First-principles data

- reaction AlH3(N(CH3)3)* → AlH2(N(CH3)3)* + H* on Al-terminated Al3Ti(110) precovered with 7.1 Br per nm², supercell area of 1.4 nm²: harmonic transition-state theory on optB88-vdW//rev-vdW-DF2 (remark: the same calculation in rev-vdW-DF2 missed its lab check on clean surfaces' barriers; the surface itself rearranges; an adsorbed state may be short-lived; the layer has a lower arrangement that the search missed; the layer rearranges into a higher form than its reference, and a lower one may exist; the search may have missed a lower arrangement of the layer; may include a further rebuilding of the surface; may be too fast, as any rise to the separated fragments isn't counted) base-10 logarithm of the forward reaction rate constant in s⁻¹ at 200 °C 6.3, base-10 logarithm of the forward reaction rate constant in s⁻¹ at 300 °C 7.5, base-10 logarithm of the forward reaction rate constant in s⁻¹ at 400 °C 8.3
- amorphous Ga-Zn oxide (Ga:Zn = 1:2), Zn atom (bonded to 4 O at 1.89 to 2.09 Å), defect-free, quenched sample 4: LAK on r²SCAN geometries (remark: such values missed their lab check; a learned potential made the glass) ⁶⁷Zn NQCC (C_Q) 25.5 MHz
- V_O near the Al2O3/In0.5Ga0.5As(110) interface, 1.1 Å into the amorphous Al2O3 from interface 1, the upper (110) face of In0.5Ga0.5As against Al2O3, total charge +1, reaction: H in the O vacancy → the vacancy + H on a nearby anion: HSE06 (remark: one path at one site in one model; the reactants have a lower arrangement; not checked against measurements) reaction energy (negative = exothermic) 0.90 eV
- non-crystalline In-Ga oxide of metal composition In:Ga = 1:1, In atom (neighbours O at 2.09, 2.10, 2.13, 2.14, 2.26 and 2.28 Å; nearest metal Ga at 2.99 Å), quenched, defect-free, sample ID 5: LAK ΔSCF on r²SCAN geometries (remark: not checked against measurements; a learned potential made the glass) In 3d core-level shift (CLS) from the mean In binding energy in the pristine film -0.77 eV
- HfZrO4 (space group P2_1), Rh dopant on a Zr site (RhZr), atomically ordered alloy: r²SCAN (remark: the spin is unsure) number of unpaired electrons (q = +3) 2, number of unpaired electrons (q = +2) 3, number of unpaired electrons (q = +1) 2, number of unpaired electrons (q = 0) 1, number of unpaired electrons (q = -1) 0.0, number of unpaired electrons (q = -2) 1
- Os2Al3 (space group I4/mmm): PBEsol + non-self-consistent spin-orbit coupling on rescaled r²SCAN geometries (remark: not checked against measurements) area-normalized bulk ballistic conductance G_bal/A along [100] at room temperature 0.565 ×10¹⁵ S/m²
- one-layer MoS2 bearing 5.7 added O atoms per nm², recoil ejection of S from the surface, kick along the outward normal to the S atom, which has 2 S-Mo and 1 S-S bonds to the surface and lies 4.55 Å below the highest atom, 1.40 nm² cell at 0 K: r²SCAN molecular dynamics (remark: not checked against measurements; it passes close to another atom; from the kinematics of one elastic head-on hit from behind, so not a sputtering threshold) min. He ion impact energy for threshold recoil 16.8 eV, min. Ne ion impact energy for threshold recoil 6.99 eV, min. Ar ion impact energy for threshold recoil 6.70 eV, min. Kr ion impact energy for threshold recoil 8.27 eV, min. Xe ion impact energy for threshold recoil 10.5 eV, incident e⁻ energy at the onset of ejection by direct momentum transfer 89.0 keV
- cassiterite (SnO2), Ni dopant on a Sn site (NiSn), μ_tot(q = -1) = 3 μB, μ_tot(q = -2) = 2 μB: HISS (remark: the spin is unsure; such values missed their lab check) E_em for electron capture at q = -1 (vertical, if radiative) 1.01 eV, vertical optical transition energy for electron ionization at q = -2 2.65 eV, E_em^vert (h⁺ capture, initial q = -2) 1.40 eV, vertical optical transition energy for hole ionization at q = -1 3.04 eV
- bixbyite In2O3, Ga–Si defect pair (GaIn–SiIn), In site (6 × O, 2.13–2.23 Å), q = +1: r²SCAN ⟨q_Bader⟩ over 2 In atoms at 4.2 Å from the defect centre 1.92 e, O Bader charge (one atom, 4.3 Å from the defect center) -1.27 e, In Bader charge (one atom, 4.5 Å from the defect center) 1.94 e, In Bader charge (one atom, 5.2 Å from the defect center) 1.95 e, O Bader charge (one atom, 5.3 Å from the defect center) -1.27 e
- antipolar orthorhombic (Pbca) HfO2 with Gd on 12.5% of the cation sites and F on 6.25% of the anion sites, stress-free, one quasi-random Hf28Gd4O60F4 cell: PBEsol (remark: not checked against measurements) ΔE vs. Pca2_1 -11.8 meV per formula unit
- single Hf_Sc defect 2.6 Å beneath the Sc-terminated ScSi(010) surface, axes c < a < b: RPBE on rescaled rev-vdW-DF2 geometries (remark: the same calculation in rev-vdW-DF2 missed its lab check on pure metals) Hf_Sc defect formation energy with chemical potentials from solid Hf and solid Sc 0.14 eV
- gaseous Y(CH3CH(CH3)O)Cl2: ωB97X-D3(BJ) net dipole moment 3.56 D
- non-crystalline Ga-Zn oxide of metal composition Ga:Zn = 1:1, O atom (neighbours Ga at 1.81 Å (which has 4 O), Zn at 1.90 Å (4 O), Zn at 1.99 Å (4 O)), undefected host, quenched structure no. 6, broadening width 1 eV, energies corrected to reproduce the experimental peak in ZnO: LAK with a full core hole on r²SCAN geometries (remark: not checked against measurements; a learned potential made the glass) O K-edge XANES peak height (absolute cross section, peak 1 of 2) 1.31 Mb, oxygen K-edge photoabsorption cross section at peak 2 of 2 0.46 Mb
- Si2N2O (space group Cmc21), Ca migration by the interstitial mechanism, path: the lowest for long-range travel along one line, charge +2: PBEsol (remark: not checked against measurements) barrier height for migration 0.97 eV, volume of migration, defined as +∂E_m/∂p 2.8 Å^3, rate of change of the diffusion barrier with equibiaxial tensile strain in the (001) plane -30 meV/%, strain sensitivity of the diffusion (migration) barrier, ∂E_m/∂ε, uniaxial stress along [100], tension positive 23 meV/%
- *HCHO → *CH2 + *O on Ru(0001) predosed with chlorine to 5.9 atoms nm⁻², supercell area of 1.02 nm²: harmonic transition-state theory on rev-vdW-DF2 (remark: this method missed its lab check on clean surfaces' barriers) base-10 logarithm of the forward reaction rate constant in s⁻¹ at 200 °C 3.4, base-10 logarithm of the forward reaction rate constant in s⁻¹ at 300 °C 5.1, base-10 logarithm of the forward reaction rate constant in s⁻¹ at 400 °C 6.4, lg(k_rev/s⁻¹) at 300 °C, site-normalised, unit coverages -3.4
- underdense amorphous InGaZnO4 of density 5.24 g/cm³, nearest metal to an H on metal at an O vacancy holding two H (charge 0): HSE06 on r²SCAN geometries (remark: such values missed their lab check; a learned potential made the glass; some sites include a lasting rearrangement of the glass) average magnitude of C_Q(⁷¹Ga) over 9 such Ga sites 17.5 MHz, ⁷¹Ga QCC magnitude (C_Q), min. of 9 sites where the metal is Ga 12.5 MHz, greatest absolute value of e²qQ/h (C_Q) for ⁷¹Ga among 9 such sites occupied by gallium 27.2 MHz, 1σ width of the distribution of ⁷¹Ga quadrupolar coupling magnitudes C_Q over 9 sites where that atom is gallium 5.3 MHz
- Pd2Al3 (10-10) (space group P-3m1), D513 structure, 18.2 Å slab, relaxed in the 1×1 cell, cut between atomic planes 1.22 Å apart, with Al outermost on one side and Pd and Al on the other, on the side cut with Al outermost, for the Pd atom 2.35 Å below the outermost atom: r²SCAN vertical shift from the bulk lattice site (positive towards the vacuum) 0.01 Å, lateral displacement relative to the bulk-terminated position 0.03 Å, Bader charge -2.56 e, d_min(Pd-Al) 2.513 Å
- non-crystalline In-Zn oxide of metal composition In:Zn = 2:1, O atom (bonded to 3 In and 1 Zn; 3.25 Å from the defect) at interstitial H (charge +1; as a hydroxyl; nearest metals Zn at 2.4 Å, In at 2.6 Å, In at 2.7 Å, In at 2.7 Å and Zn at 3.0 Å): HSE06 on r²SCAN geometries (remark: such values missed their lab check; a learned potential made the glass; includes a lasting rearrangement of the glass) ¹⁷O quadrupolar coupling constant C_Q 1.87 MHz
- Ni (space group Fm-3m), freestanding (111) thin film (t = 1.4 nm), number of atomic layers N = 7: r²SCAN on rescaled PBEsol geometries (remark: not checked against measurements) formation energy per atom relative to the parent bulk crystal at 0 K 0.196 eV/atom, (E − E_bulk)/A at 0 K (A the nominal surface area) 2.09 J m-2
- gas-phase dissociative electron attachment e⁻ + La(NH2)(OiPr)2 → La(OiPr)2⁻ + NH2: B2GP-PLYP-D3(BJ)//ωB97X-D3(BJ) (remark: not checked against measurements) thermodynamic threshold (T = 0 K) 3.13 eV
- amorphous In-Ga-Zn oxide (In:Ga:Zn = 1:3:6), O atom (bonded to 1 Ga and 2 Zn; 3.29 Å from the defect) at an O vacancy holding one H (charge +1; as H on metal; the missing O was bonded to 4 Zn; nearest metals Zn at 2.0 Å, Zn at 2.0 Å, Zn at 2.9 Å, Zn at 2.9 Å and Zn at 3.3 Å): LAK on r²SCAN geometries (remark: such values missed their lab check; a learned potential made the glass) ¹⁷O quadrupolar coupling constant C_Q 3.02 MHz
- bare GaN(10-10), ordered monolayer of the phosphonic acid C6H2F5O3P (R-PO(OH)2 → RPO3H* + H*, R = pentafluorophenyl, H* on a surface anion): optB88-vdW on rev-vdW-DF2 geometries (remark: not checked against measurements; a small difference, which magnifies errors; at one density or more, protons moved, so the layer isn't quite the equation's product) ΔE per added molecule (2.43 → 3.04 molecules/nm², ΔE < 0 favorable) -6.5 eV, ΔE per added molecule (3.04 → 4.06 molecules/nm², ΔE < 0 favorable) -2.1 eV
- bare (110)-oriented molybdenum surface, Cl atom (bonded to Al, and to 2 Mo of the surface) of intact adsorbed AlMeCl2, 0.89 nm⁻² coverage: r²SCAN ΔSCF on r²SCAN+rVV10 geometries (remark: its lab check passed, but had no case like this; at best metastable, as a reacted form is lower) Cl 2p3/2 core-level binding energy (CLBE, Fermi-level reference, aligned to one measured peak) 199.33 eV
- SiO2/Si0.75Ge0.25(001) strained to Si, Si atom (bonded to 3 Si at 2.32 to 2.36 Å and 1 Ge at 2.39 Å; 3.9 Å from the defect's centre; 6.3 Å into the Si0.75Ge0.25 from the interface) at a Ge vacancy (charge -1; spin moment 1 μB; 6.3 Å into the Si0.75Ge0.25 from the interface) in a stack: PBEsol ΔSCF on HSE06 geometries (remark: atoms' shifts narrowly missed their lab check; one small model of the interface; the alloy is an ordered stand-in; the mean of any spin-split line; the frozen core made Si's shifts 12% too large in test molecules) Si 2p binding energy shift with respect to the same atom without the defect -0.51 eV